First-principles data

crystal  case  functional  remark  result
dehydrated amorphous SiO2 with strained, exposed Si sites and 1.4 free OH/nm²  surface Si atom (bonded to H and 3 O; 1.5 Å below the adsorbate-free surface's top heavy atom) beside reacted SiH4 (split into SiH3 (on O) and H (on Si)), coverage 0.69 per nm²  r2SCAN+rVV10  one small patch, and a learned potential made the glass; the surface is metastable, as it has a lower form; other products may be lower  silicon–hydrogen bond length 1.46 angstrom; shortest Si-O bond distance 1.64 angstrom; d_max(Si–O) 1.68 angstrom
Si(111) surface with each outermost Si atom capped by one H atom  surface Si atom (bonded to H and 3 Si; 0.9 Å below the adsorbate-free surface's top heavy atom) beside intact adsorbed RuO4, coverage 0.87 per nm²  r2SCAN+rVV10  at best metastable, as a reacted form is lower; a bond of the surface opens  silicon–hydrogen bond length 1.52 angstrom; shortest Si–Si bond 2.32 angstrom; longest Si-Si bond distance 2.33 angstrom
clean (0001) surface of ruthenium  Si atom (bonded to H, and to 3 Ru of the surface) of intact adsorbed SiH2, coverage 0.99 per nm²  r2SCAN+rVV10  partly dissociated, with a bond stretched by over 18%; at best metastable, as a reacted form is lower  silicon–hydrogen bond length 1.49 angstrom; shortest Si(adsorbate)–Ru(surface) bond length 2.36 angstrom; length of the longest bond from silicon to surface ruthenium 2.39 angstrom; z coordinate relative to the highest non-hydrogen atom of the slab without adsorbate 1.8 angstrom